crystal & case & functional & remark & result \\
\hline
amorphous InGaZnO$_4$ quenched at 3 K/ps & Zn atom (bonded to 3 O and 1 H; to 4 O without the defect; 1.71 Å from the defect) at an O vacancy holding one H (charge +1; as H on metal; the missing O was bonded to 1 In, 1 Ga and 2 Zn; nearest metals Ga at 1.9 Å, Zn at 2.1 Å, Zn at 2.5 Å, In at 2.6 Å and Ga at 3.5 Å) & r²SCAN & not checked against measurements; a learned potential made the glass; without the cell's charged background, about 0.2 eV higher per unit of positive charge; with the core hole its sign may differ & Zn 1s XPS binding energy shift (initial-state approximation) referenced to the mean of all Zn sites in the defect-free film 0.44 eV; Zn 1s BE shift (initial state only, same atom, defective minus pristine) 0.46 eV \\
O-site F dopant in amorphous InGaZnO (In/Ga/Zn = 2/3/1) & at an O site originally bonded to Ga at 1.86 Å, Ga at 1.87 Å, In at 2.30 Å, Fermi level at the conduction band minimum, against ½F2 and ½O2 & HSE06 (relaxed in HSE06) & a learned potential made the glass; not checked against measurements; one site in one model & defect formation energy E^f[X^q] for q = +1 -0.59 eV; defect formation energy E^f[X^q] for q = -1 0.50 eV \\